{"compound": "6H-silicon carbide", "space_group": "P63mc, #186", "system": "initially P63mc, polymorph 1", "method": "PET-OMAD-S (machine-learned potential)", "lattice thermal conductivity across the c axis at 300 K [W/(m K)]": 406.0, "expt.": "thermal conductivity 4.9 W/(cm K) (6H, in the basal plane, 298 K)"}
{"compound": "NaMgAs", "space_group": "P4/nmm", "method": "PBEsol", "remark": "doubtful", "lattice thermal conductivity across the c axis at 300 K [W/(m K)]": 2.991, "mean lattice thermal conductivity at 300 K with a single isotope of each element [W/(m K)]": 2.570}